PBEsol on HSE06 geometries run on amorphous HfO2 on amorphous InGa3Zn2O8, model's 7 O atoms bonded to two Hf and one Zn in the amorphous HfO2 in a stack (remark: atoms' shifts narrowly missed their lab check; one small model of the interface) finished: mean initial-state O 1s binding-energy shift (relative to the mean line inside the amorphous HfO2) = 0.16 eV, lowest initial-state O 1s binding-energy shift (relative to the mean line inside the amorphous HfO2) = -0.04 eV, highest initial-state O 1s binding-energy shift (relative to the mean line inside the amorphous HfO2) = 0.49 eV
DFT-r2SCAN run on amorphous In-Ga-Zn oxide (In:Ga:Zn = 1:3:6), 18 O atoms (those within 4 Å of the defect) at an O vacancy with one H 2.3 Å away (charge -1; as H on metal; the missing O was bonded to 1 Ga and 3 Zn; the metals nearest to the vacant site are Ga at 1.5 Å, Zn at 1.7 Å, Zn at 1.7 Å, Zn at 2.6 Å and In at 3.4 Å) (remark: not checked against measurements; a learned potential made the glass; metals trap two of the electrons, and in HSE06 such forms are almost never as stable as charge +1; without the cell's charged background, about 0.2 eV higher per unit of positive charge) finished: mean initial-state O 1s binding-energy shift (relative to the same atoms without the defect) = -0.10 eV
DFT-r2SCAN run on amorphous oxide of In and Ga in the atomic ratio 2:1, 15 O atoms (those within 4 Å of the defect) at an O vacancy holding one H (charge -1; as H on metal; the missing O was bonded to 1 In and 2 Ga; nearest metals In at 1.5 Å, Ga at 2.1 Å, Ga at 2.1 Å, In at 3.2 Å and Ga at 3.4 Å) (remark: not checked against measurements; a learned potential made the glass; the structure isn't a minimum in HSE06; it may ionize in a larger cell; metals trap two of the electrons, and in HSE06 such forms are almost never as stable as charge +1; without the cell's charged background, about 0.2 eV higher per unit of positive charge) finished: mean initial-state O 1s binding-energy shift (relative to the same atoms without the defect) = -0.08 eV
DFT-r2SCAN run on amorphous oxide of Ga and Zn in the atomic ratio 1:2, 12 non-hydroxyl O atoms (those within 4 Å of the defect) at interstitial H (charge +1; as a hydroxyl; nearest metals Ga at 2.5 Å, Zn at 2.5 Å, Zn at 2.8 Å, Ga at 3.0 Å and Zn at 3.3 Å) (remark: not checked against measurements; a learned potential made the glass; includes a lasting rearrangement of the glass; without the cell's charged background, about 0.2 eV higher per unit of positive charge) finished: mean initial-state O 1s binding-energy shift (relative to the same atoms without the defect) = 0.11 eV
DFT-r2SCAN run on amorphous mixed oxide of indium, gallium and zinc in the atomic proportions 5:1:6, 9 non-hydroxyl O atoms (those within 4 Å of the defect) at interstitial H (charge -1; as a hydroxyl; nearest metals Zn at 2.3 Å, Zn at 2.4 Å, Zn at 2.5 Å, In at 2.5 Å and Zn at 2.8 Å) (remark: not checked against measurements; a learned potential made the glass; it may ionize in a larger cell; metals trap two of the electrons, and in HSE06 such forms are almost never as stable as charge +1; without the cell's charged background, about 0.2 eV higher per unit of positive charge) finished: mean initial-state O 1s binding-energy shift (relative to the same atoms without the defect) = -0.14 eV
DFT-r2SCAN run on amorphous oxide of In and Zn in the atomic ratio 5:1, 9 non-hydroxyl O atoms (those within 4 Å of the defect) at interstitial H (charge -1; as a hydroxyl; nearest metals In at 2.5 Å, In at 2.6 Å, In at 2.6 Å, In at 2.8 Å and In at 2.9 Å) (remark: not checked against measurements; a learned potential made the glass; it may ionize in a larger cell; metals trap two of the electrons, and in HSE06 such forms are almost never as stable as charge +1; without the cell's charged background, about 0.2 eV higher per unit of positive charge) finished: mean initial-state O 1s binding-energy shift (relative to the same atoms without the defect) = 0.05 eV
DFT-r2SCAN run on amorphous In-Ga-Zn oxide (In:Ga:Zn = 1:4:1), 14 non-hydroxyl O atoms (those within 4 Å of the defect) at interstitial H (charge +1; as a hydroxyl; nearest metals Ga at 2.3 Å, Ga at 2.6 Å, In at 2.7 Å, Zn at 3.0 Å and Ga at 3.2 Å) (remark: not checked against measurements; a learned potential made the glass; without the cell's charged background, about 0.2 eV higher per unit of positive charge) finished: mean initial-state O 1s binding-energy shift (relative to the same atoms without the defect) = 0.18 eV
DFT-r2SCAN run on amorphous mixed oxide of indium, gallium and zinc in the atomic proportions 5:1:3, 12 O atoms (those within 4 Å of the defect) at an O vacancy (charge 0; the missing O was bonded to 2 In and 2 Zn; nearest metals Zn at 1.6 Å, Zn at 1.7 Å, In at 2.0 Å, In at 2.3 Å and Ga at 3.3 Å) (remark: not checked against measurements; a learned potential made the glass; the structure isn't a minimum in HSE06) finished: mean initial-state O 1s binding-energy shift (relative to the same atoms without the defect) = 0.05 eV
DFT-r2SCAN run on amorphous oxide of Ga and Zn in the atomic ratio 5:1, 12 O atoms (those within 4 Å of the defect) at an O vacancy holding one H (charge +1; as H on metal; the missing O was bonded to 3 Ga; nearest metals Ga at 1.7 Å, Ga at 2.3 Å, Ga at 2.5 Å, Ga at 2.9 Å and Ga at 3.3 Å) (remark: not checked against measurements; a learned potential made the glass; without the cell's charged background, about 0.2 eV higher per unit of positive charge) finished: mean initial-state O 1s binding-energy shift (relative to the same atoms without the defect) = 0.10 eV
DFT-r2SCAN run on amorphous mixed oxide of indium, gallium and zinc in the atomic proportions 10:1:1, 19 non-hydroxyl O atoms (those within 4 Å of the defect) at an O vacancy holding two H (charge +2; as one H on metal and a hydroxyl; the missing O was bonded to 2 In and 1 Ga; nearest metals Ga at 1.8 Å, In at 2.0 Å, In at 2.3 Å, In at 3.2 Å and In at 3.5 Å) (remark: not checked against measurements; a learned potential made the glass; without the cell's charged background, about 0.2 eV higher per unit of positive charge) finished: mean initial-state O 1s binding-energy shift (relative to the same atoms without the defect) = 0.16 eV
DFT-r2SCAN run on amorphous In-Ga oxide (In:Ga = 1:5), 14 non-hydroxyl O atoms (those within 4 Å of the defect) at interstitial H (charge -1; as a hydroxyl; nearest metals Ga at 2.3 Å, Ga at 2.8 Å, Ga at 2.8 Å, Ga at 2.8 Å and Ga at 3.2 Å) (remark: not checked against measurements; a learned potential made the glass; the structure isn't a minimum in HSE06; metals trap two of the electrons, and in HSE06 such forms are almost never as stable as charge +1; without the cell's charged background, about 0.2 eV higher per unit of positive charge) finished: mean initial-state O 1s binding-energy shift (relative to the same atoms without the defect) = -0.11 eV
DFT-r2SCAN run on amorphous In2O3, 10 O atoms (those within 4 Å of the defect) at interstitial H (charge -1; as H on metal; nearest metals In at 1.7 Å, In at 2.2 Å, In at 2.6 Å, In at 2.8 Å and In at 2.9 Å) (remark: not checked against measurements; a learned potential made the glass; usually not the lowest form at this charge; without the cell's charged background, about 0.2 eV higher per unit of positive charge) finished: mean initial-state O 1s binding-energy shift (relative to the same atoms without the defect) = -0.18 eV
DFT-r2SCAN run on amorphous oxide of In and Zn in the atomic ratio 2:1, 12 O atoms (those within 4 Å of the defect) at an O vacancy (charge +2; the missing O was bonded to 2 In and 1 Zn; nearest metals Zn at 1.5 Å, In at 2.1 Å, Zn at 2.7 Å, In at 2.9 Å and Zn at 3.1 Å) (remark: not checked against measurements; a learned potential made the glass; without the cell's charged background, about 0.2 eV higher per unit of positive charge) finished: mean initial-state O 1s binding-energy shift (relative to the same atoms without the defect) = -0.12 eV
DFT-r2SCAN run on Ga2O3 (amorphous), 12 non-hydroxyl O atoms (those within 4 Å of the defect) at interstitial H (charge +1; as a hydroxyl; nearest metals Ga at 2.5 Å, Ga at 2.5 Å, Ga at 2.6 Å, Ga at 2.8 Å and Ga at 2.8 Å) (remark: not checked against measurements; a learned potential made the glass; without the cell's charged background, about 0.2 eV higher per unit of positive charge) finished: mean initial-state O 1s binding-energy shift (relative to the same atoms without the defect) = 0.06 eV
DFT-r2SCAN run on amorphous Ga-Zn oxide (Ga:Zn = 1:5), 11 O atoms (those within 4 Å of the defect) at an O vacancy holding one H (charge +1; as H on metal; the missing O was bonded to 5 Zn; nearest metals Zn at 2.1 Å, Zn at 2.1 Å, Zn at 2.4 Å, Zn at 2.4 Å and Zn at 2.8 Å) (remark: not checked against measurements; a learned potential made the glass; without the cell's charged background, about 0.2 eV higher per unit of positive charge) finished: mean initial-state O 1s binding-energy shift (relative to the same atoms without the defect) = 0.22 eV
DFT-r2SCAN run on amorphous mixed oxide of indium, gallium and zinc in the atomic proportions 4:1:1, 13 non-hydroxyl O atoms (those within 4 Å of the defect) at interstitial H (charge -1; as a hydroxyl; nearest metals Zn at 2.4 Å, In at 2.7 Å, In at 3.1 Å, Ga at 3.1 Å and Ga at 3.2 Å) (remark: not checked against measurements; a learned potential made the glass; it may ionize in a larger cell; metals trap two of the electrons, and in HSE06 such forms are almost never as stable as charge +1; includes a lasting rearrangement of the glass; without the cell's charged background, about 0.2 eV higher per unit of positive charge) finished: mean initial-state O 1s binding-energy shift (relative to the same atoms without the defect) = 0.10 eV
DFT-r2SCAN run on amorphous mixed oxide of indium, gallium and zinc in the atomic proportions 2:3:1, 13 non-hydroxyl O atoms (those within 4 Å of the defect) at interstitial H (charge +1; as a hydroxyl; nearest metals Ga at 2.5 Å, Ga at 2.6 Å, Ga at 2.6 Å, Zn at 2.7 Å and In at 2.8 Å) (remark: not checked against measurements; a learned potential made the glass; without the cell's charged background, about 0.2 eV higher per unit of positive charge) finished: mean initial-state O 1s binding-energy shift (relative to the same atoms without the defect) = 0.13 eV
DFT-r2SCAN run on amorphous oxide of In and Zn in the atomic ratio 1:2, 12 O atoms (those within 4 Å of the defect) at an O vacancy (charge +2; the missing O was bonded to 2 In and 2 Zn; nearest metals Zn at 2.3 Å, Zn at 2.3 Å, In at 2.7 Å, In at 3.0 Å and Zn at 3.0 Å) (remark: not checked against measurements; a learned potential made the glass; without the cell's charged background, about 0.2 eV higher per unit of positive charge) finished: mean initial-state O 1s binding-energy shift (relative to the same atoms without the defect) = 0.15 eV
DFT-r2SCAN run on amorphous Ga-Zn oxide (Ga:Zn = 2:1), 22 non-hydroxyl O atoms (those within 4 Å of the defect) at an O vacancy holding two H (charge +2; as one H on metal and a hydroxyl; the missing O was bonded to 2 Ga and 1 Zn; nearest metals Zn at 1.7 Å, Ga at 1.8 Å, Ga at 3.1 Å, Ga at 3.3 Å and Ga at 3.3 Å) (remark: not checked against measurements; a learned potential made the glass; includes a lasting rearrangement of the glass; without the cell's charged background, about 0.2 eV higher per unit of positive charge) finished: mean initial-state O 1s binding-energy shift (relative to the same atoms without the defect) = 0.07 eV
DFT-r2SCAN run on amorphous In-Ga-Zn oxide (In:Ga:Zn = 1:2:1), 12 non-hydroxyl O atoms (those within 4 Å of the defect) at interstitial H (charge +1; as a hydroxyl; nearest metals Zn at 2.2 Å, Zn at 2.6 Å, Ga at 2.7 Å, Ga at 2.8 Å and In at 2.9 Å) (remark: not checked against measurements; a learned potential made the glass; without the cell's charged background, about 0.2 eV higher per unit of positive charge) finished: mean initial-state O 1s binding-energy shift (relative to the same atoms without the defect) = 0.09 eV
DFT-r2SCAN run on amorphous oxide of In and Ga in the atomic ratio 1:1, 11 non-hydroxyl O atoms (those within 4 Å of the defect) at interstitial H (charge +1; as a hydroxyl; nearest metals In at 2.5 Å, In at 2.6 Å, In at 2.7 Å, Ga at 2.8 Å and Ga at 2.8 Å) (remark: not checked against measurements; a learned potential made the glass; includes a lasting rearrangement of the glass; without the cell's charged background, about 0.2 eV higher per unit of positive charge) finished: mean initial-state O 1s binding-energy shift (relative to the same atoms without the defect) = 0.07 eV
DFT-r2SCAN run on amorphous In-Zn oxide (In:Zn = 1:3), 10 non-hydroxyl O atoms (those within 4 Å of the defect) at interstitial H (charge -1; as a hydroxyl; nearest metals Zn at 2.5 Å, Zn at 2.6 Å, Zn at 2.7 Å, Zn at 2.7 Å and Zn at 2.8 Å) (remark: not checked against measurements; a learned potential made the glass; it may ionize in a larger cell; metals trap two of the electrons, and in HSE06 such forms are almost never as stable as charge +1; includes a lasting rearrangement of the glass; without the cell's charged background, about 0.2 eV higher per unit of positive charge) finished: mean initial-state O 1s binding-energy shift (relative to the same atoms without the defect) = -0.08 eV
DFT-r2SCAN run on amorphous oxide of In and Ga in the atomic ratio 1:2, 11 O atoms (those within 4 Å of the defect) at interstitial H (charge -1; as H on metal; nearest metals Ga at 1.8 Å, In at 2.1 Å, In at 2.4 Å, In at 3.3 Å and Ga at 3.5 Å) (remark: not checked against measurements; a learned potential made the glass; usually not the lowest form at this charge; includes a lasting rearrangement of the glass; without the cell's charged background, about 0.2 eV higher per unit of positive charge) finished: mean initial-state O 1s binding-energy shift (relative to the same atoms without the defect) = -0.16 eV
DFT-r2SCAN run on amorphous mixed oxide of indium, gallium and zinc in the atomic proportions 1:3:2, 11 O atoms (those within 4 Å of the defect) at an O vacancy (charge 0; the missing O was bonded to 1 In and 2 Ga; nearest metals Ga at 1.6 Å, Ga at 1.8 Å, In at 2.5 Å, Ga at 3.0 Å and Zn at 3.2 Å) (remark: not checked against measurements; a learned potential made the glass) finished: mean initial-state O 1s binding-energy shift (relative to the same atoms without the defect) = 0.14 eV
DFT-r2SCAN run on amorphous mixed oxide of indium, gallium and zinc in the atomic proportions 3:2:1, 13 O atoms (those within 4 Å of the defect) at interstitial H (charge -1; as H on metal; nearest metals In at 1.8 Å, In at 1.9 Å, In at 2.7 Å, In at 3.0 Å and Zn at 3.2 Å) (remark: not checked against measurements; a learned potential made the glass; usually not the lowest form at this charge; without the cell's charged background, about 0.2 eV higher per unit of positive charge) finished: mean initial-state O 1s binding-energy shift (relative to the same atoms without the defect) = -0.15 eV
DFT-r2SCAN run on low-density non-crystalline InGaZnO4 (mass density 4.75 g/cm³), 13 O atoms (those within 4 Å of the defect) at an O vacancy (charge +2; the missing O was bonded to 3 In and 1 Ga; nearest metals In at 2.0 Å, In at 2.2 Å, Ga at 2.4 Å, In at 2.8 Å and Zn at 3.6 Å) (remark: not checked against measurements; a learned potential made the glass; includes a lasting rearrangement of the glass; without the cell's charged background, about 0.2 eV higher per unit of positive charge) finished: mean initial-state O 1s binding-energy shift (relative to the same atoms without the defect) = 0.24 eV
DFT-r2SCAN run on amorphous mixed oxide of indium, gallium and zinc in the atomic proportions 1:1:2, 17 O atoms (those within 4 Å of the defect) at an O vacancy with one H 2.4 Å away (charge -1; as H on metal; the missing O was bonded to 1 In, 1 Ga and 2 Zn; the metals nearest to the vacant site are Zn at 1.5 Å, Zn at 1.6 Å, In at 2.0 Å, Ga at 3.0 Å and Ga at 3.6 Å) (remark: not checked against measurements; a learned potential made the glass; it may ionize in a larger cell; metals trap two of the electrons, and in HSE06 such forms are almost never as stable as charge +1; includes a lasting rearrangement of the glass; without the cell's charged background, about 0.2 eV higher per unit of positive charge) finished: mean initial-state O 1s binding-energy shift (relative to the same atoms without the defect) = -0.02 eV
DFT-r2SCAN run on amorphous oxide of In and Ga in the atomic ratio 3:1, 12 O atoms (those within 4 Å of the defect) at an O vacancy (charge 0; the missing O was bonded to 3 In and 1 Ga; nearest metals In at 1.5 Å, In at 2.4 Å, Ga at 2.5 Å, In at 2.6 Å and In at 2.8 Å) (remark: not checked against measurements; a learned potential made the glass; it may ionize in a larger cell; includes a lasting rearrangement of the glass) finished: mean initial-state O 1s binding-energy shift (relative to the same atoms without the defect) = 0.02 eV
DFT-r2SCAN run on amorphous oxide of In and Zn in the atomic ratio 1:5, 10 non-hydroxyl O atoms (those within 4 Å of the defect) at interstitial H (charge +1; as a hydroxyl; nearest metals Zn at 2.4 Å, Zn at 2.4 Å, Zn at 2.5 Å, Zn at 2.8 Å and Zn at 2.8 Å) (remark: not checked against measurements; a learned potential made the glass; without the cell's charged background, about 0.2 eV higher per unit of positive charge) finished: mean initial-state O 1s binding-energy shift (relative to the same atoms without the defect) = 0.09 eV
PBEsol on HSE06 geometries run on HfO2/SiO2 dielectric stack on the (001) surface of Si0.5Ge0.5 constrained in plane to the Si lattice constant, model's 6 O atoms bonded to one Hf and one Si in the amorphous SiO2 on the channel's lower face in a stack (remark: atoms' shifts narrowly missed their lab check; one small model of the interface; the alloy is an ordered stand-in; includes this model's interface dipole) finished: mean initial-state O 1s binding-energy shift (relative to the mean line inside the amorphous SiO2 on the channel's upper face) = -0.72 eV, lowest initial-state O 1s binding-energy shift (relative to the mean line inside the amorphous SiO2 on the channel's upper face) = -0.83 eV, highest initial-state O 1s binding-energy shift (relative to the mean line inside the amorphous SiO2 on the channel's upper face) = -0.55 eV